Calculated properties

| formula | space group | system | method | remark | result |
|---|---|---|---|---|---|
| LiI | No. 186 | +3% shear strain between [11-20] and [0001] | DFT-r2SCAN | doubtful | mean distance to the nearest neighbour 2.759 Å; shortest distance from I to its first shell of neighbours 2.759 Å; longest distance from I to its first shell of neighbours 2.780 Å |
| PtSnO₂ | No. 166 | - | PET-OMat-S (machine-learned potential) | - | shear modulus (Hill average) 20.43 GPa; Young's modulus (Hill average) 57.74 GPa; elastic constant C11 113.3 GPa; elastic constant C12 82.92 GPa; elastic constant C13 113.0 GPa; elastic constant C33 278.2 GPa |